Simulation summary

We ran r²SCAN on Y₄AlSn₃ [Pmm2] and found that its real permittivity ε′ at 633 nm is 7.9 and its imaginary part of the dielectric constant at a wavelength of 633 nm is 13.
When La2AgAl [Pmm2] is calculated with r²SCAN, the real permittivity ε′ at 633 nm is -6.1 and the imaginary part of the dielectric constant at a wavelength of 633 nm is 22.